DFT results

BN/Ir(211)
functional: rev-vdW-DF2
d_min(B–Ir), adsorbate B to surface Ir: 2.16 Å
d_min(N–Ir), adsorbate N to surface Ir: 2.00 Å
B–N bond length in the adsorbate: 1.44 Å